crystal, symmetry, theory, result
YScCu2Ge2, P-3m1, r2SCAN meta-GGA, EFG V_zz (Y) -1.50 ×10²¹ V/m²; η of the EFG at Y 0.00; EFG V_zz (Sc) -0.27 ×10²¹ V/m²; η of the EFG at Sc 0.00; abs(C_Q) for Sc 1.45 MHz; frequency of the uppermost Sc NQR line 0.310 MHz
C10H12ClNO2, P-1, r²SCAN+rVV10, electron m* at 15° relative to [11̄0] 2.8 mₑ; electron m* at 4° relative to [110] 5.0 mₑ; effective electron mass at 2° to the ab-plane normal 29 mₑ